## Br1 Cs1 Ge1 I2 in Cm
r2SCAN+rVV10 results
electron density-of-states effective mass: 0.30 mₑ
effective density of states in the conduction band at 300 K: 4.1e+18 cm^-3
E_CB2 − E_CB1: 0.11 eV
effective hole mass: 0.12 mₑ
effective hole mass for density of states calculations: 0.12 mₑ
300 K effective density of valence-band states NV: 1.1e+18 cm^-3

## Ni2 P1 Zn1 in Pnma
r2SCAN results
minimum nickel–phosphorus bond distance d_min: 2.21 Å
minimum nickel–zinc bond distance d_min: 2.54 Å